Simulation summary

| Compound | Symmetry | Theory | Optical dielectric constant (real part, 633 nm) | Im(ε) at 633 nm |
|---|---|---|---|---|
| PdPt2Bi2 | R-3m | r2SCAN | -13 | 19 |
| Ti2RuRh | Fm-3m | r2SCAN | 10 | 20 |
| TaNiB | Cmcm | r2SCAN | 7.1 | 24 |
| ZrCu2As2 | P-3m1 | r2SCAN | 9.3 | 15 |
| Mg3TiPt2 | Fd-3m | r2SCAN | -2.3 | 27 |
| Ta2GeB | P6_3/mmc | r2SCAN | 6.0 | 18 |
| Mg2Rh2In3 | C2/m | r2SCAN | -1.8 | 17 |
| LaY3Pd2 | Pmc2_1 | r2SCAN | -5.0 | 17 |
| Ca2Au7Al12 | P-3 | r2SCAN | -8.0 | 20 |
| Hf2Ni2Si3 | Cmcm | r2SCAN | 4.3 | 24 |
| Hf2Pd2Sn | P4/mbm | r2SCAN | 6.8 | 21 |
| SrMg9Ag2 | I4_1/amd | r2SCAN | -19 | 15 |
| Y2AuGa8 | P4/mmm | r2SCAN | -7.9 | 31 |
| Ag5Au6In | Immm | r2SCAN | -15 | 4.4 |
| PrOs2Si2 | I4/mmm | r2SCAN | 2.9 | 10 |
| FeRhPt6 | P4/mmm | r2SCAN | -15 | 31 |